Calculated properties

Compound & Space group & Functional & Result \\
\hline
barium tin germanide (Ba$_{2}$SnGe) & Amm2, #38 & DFT (PBEsol) & frequency of the lowest Γ-point optical mode (negative values denote imaginary frequencies) 64.92 cm^-1 \\
In$_{4}$GeS$_{3}$ & I4/mmm, #139 & PET-OMat-S (machine-learned potential) & volume 22.8 Å³/atom \\